r²SCAN+rVV10 gives an S atom (in HHfI2S; bonded to H and Hf; accepting an H bond from O) of the adsorbed product of the step O-HfI3* + H2S → O-HfI2(SH)* + HI (earlier: HfI4 binds at O-H and loses I as HI) on (101) surface of α-cristobalite SiO2 with a single-silanol density of 4.9 nm⁻² (areal coverage of 0.61 per square nanometer) (remark: the product may have lower forms) a bond length S-H of 1.35 Å, a bond length S-Hf of 2.47 Å, a hydrogen-bond length from H to its acceptor (accepted from O) of 2.22 Å and a height above the adsorbate-free surface's top heavy atom of 1.8 Å.